| formula | case | theory | remark | reaction enthalpy at 298 K [eV] |
|---|---|---|---|---|
| reaction Rh(CH2CHCH2)(CO)2(g) → Rh(s) + 3/2 C2H2(g) + 2 CO(g) + H2(g) | - | CCSD(T) with measured sublimation enthalpies | - | 3.33 |
| the reaction MoO2F2(g) + SiH(CH3)3(g) → Mo(s) + SiF2(g) + 2 CO(g) + 7/2 H2(g) + CH3(g) | - | ωB97M(2) with measured sublimation enthalpies | the same calculation in ωB97M-V missed its lab check | 4.77 |
| reaction Ru(EtCp)(dmpd)(g) + 28 O3(g) → Ru(s) + 14 CO2(g) + 10 H2(g) + 28 O2(g) | dmpd: 2,4-dimethylpentadienyl | CCSD(T) with measured sublimation enthalpies | - | -100.10 |